At the PBEsol+DMFT level, AuFeF6 in P-1 shows a largest long-lived d-shell local moment in the paramagnetic state of 4.756 μB and a maximum equal-time d-shell moment of 4.780 μB.